D022 TaAl₃, Re-for-Al substitution (Re_{Al}) (site 1 of 2), substitution level 1/27
functional: DFT-r2SCAN
near-Fermi-level density of states (DOS, window half-width ≈ 0.4 eV): 0.295 states/eV per atom

K₂RbAg₃O₆ [#10]
functional: DFT-PBEsol
average electron effective mass: 0.72 m_e

Ba₅Al₅P [#187]
functional: DFT-HSE06
near-Fermi-level density of states (DOS, window half-width ≈ 0.4 eV): 0.294 states/eV per atom

Y₂Ir₃GaSi₄ [#21], Sn-for-Si substitution (Sn_{Si}) (site 3 of 3), substitution level 1/12
functional: DFT-PBEsol
substitutional energy: 0.8 eV